{"formula": "Zr6GaBi", "sg": "Pm-3", "case": "Hg substituting for Ga, 1 in 4", "xc": "DFT (r2SCAN)", "density of states within about 0.4 eV of the Fermi level [states/eV per atom]": 1.106}
{"formula": "SrCaAu2Ga2(11-20) surface", "sg": "P-3m1", "case": "9.1 Å film", "xc": "hybrid DFT (HSE06)", "remark": "doubtful: it includes the strain energy of another functional's geometry", "surface energy [J/m2]": 0.89}
{"formula": "NbMnIrAl(110) surface", "sg": "F-43m", "case": "8.6 Å film", "xc": "DFT (r2SCAN)", "remark": "doubtful", "surface energy [J/m2]": 1.94}
{"formula": "Mn3Ir(111) surface", "sg": "Pm-3m", "case": "8.2 Å film", "xc": "DFT-PBEsol", "remark": "doubtful", "density of states within about 0.2 eV of the Fermi level [states/eV per atom]": 1.205, "spin polarisation near the Fermi level [%]": -1.34}
{"formula": "Y4Pd3Cu", "sg": "Pmm2", "case": "La substituting for Y (next to 7 Pd), 1 in 16", "xc": "DFT (r2SCAN)", "substitution energy [eV]": 0.25}
{"formula": "PtPd5", "sg": "C2/m", "xc": "BEEF-vdW", "density of states within about 0.4 eV of the Fermi level [states/eV per atom]": 1.747}
{"formula": "PtSSe", "sg": "P-3m1", "case": "atomically thin sheet, 4 layers", "xc": "DFT (LDA)", "calculated band gap [eV]": 0.28}
{"formula": "In4AlP3Sb2(100) surface", "sg": "I-4m2", "case": "6.4 Å film", "xc": "r2SCAN+D3(BJ)-ATM", "electron affinity [eV]": 4.58}